Crystal, Method, Enthalpy of formation [eV per atom]
Ti3InC2 MAX phase, r2SCAN meta-GGA, -0.89